{"formula": "Mn2ZrLiSe6", "sg": "P-3m1", "case": "neutral vacant Se site (VSe) (next to 3 Zr), 30-atom cell", "xc": "HSE12s", "remark": "doubtful", "cell spin magnetic moment [μB]": 23}
{"formula": "ordered WS1.4Se0.6", "case": "N on the S site (NS) (site 3 of 7) in a sheet, 1 in 14", "xc": "r²SCAN", "remark": "doubtful", "cell spin magnetic moment [μB]": 0.333, "highest spin magnetic moment among all atomic sites [μB]": 0.064}
{"formula": "Zn2LaBaSi2", "sg": "P-3m1", "case": "(11-20) surface plane, 4.2 Å film", "xc": "PBEsol", "workfunction [eV]": 2.82}
{"formula": "V2O5 (vanadia)", "sg": "Cc", "case": "neutral vacant O site (Va_O) (site 5 of 5), 28-atom cell", "xc": "PBEsol+U", "cell spin magnetic moment [μB]": 1.997, "highest spin magnetic moment among all atomic sites [μB]": 0.989}
{"formula": "MoNi7", "sg": "Fm-3m", "case": "neutral Mo-on-Ni antisite (next to 12 Ni), 32-atom cell", "xc": "optPBE-vdW", "remark": "doubtful", "cell spin magnetic moment [μB]": 2.969}
{"formula": "Bi2BaO4", "sg": "R-3m", "xc": "r²SCAN+rVV10", "direction-averaged hole mass mh (harmonic mean) [m_e]": 1.211}
{"formula": "AlB2-type yttrium diboride", "case": "Re on the Y site (ReY), 1 in 18", "xc": "MS1", "remark": "doubtful: it includes the strain energy of another functional's geometry", "substitutional energy [eV]": 1.12}
{"formula": "Sn2BeMgAs4", "sg": "I-4", "case": "(100) surface plane, 11.6 Å film", "xc": "PBEsol", "VBM depth below vacuum [eV]": 4.62}
{"formula": "CsAlH2", "sg": "Cmcm", "case": "neutral Cs vacancy, 64-atom cell", "xc": "SCAN+rVV10", "computed widest gap in the density of states around EF [eV]": 1.054, "computed electronic gap between occupied and empty levels [eV]": 0.000}
{"formula": "Pt5Sc2Ge", "sg": "Pbam", "case": "Zr on the Sc site (ZrSc), 1 in 8", "xc": "PET-OMat-S (machine-learned potential)", "substitutional energy [eV]": 0.65}
{"formula": "PtNiRh2Ge2", "sg": "P-4m2", "xc": "vdW-DF2", "cell volume per atom [Å³/atom]": 17.0}
{"formula": "Ni3Co2", "sg": "C2/m", "xc": "PBEsol", "total magnetic moment per atom [μ_B/atom]": 1.04}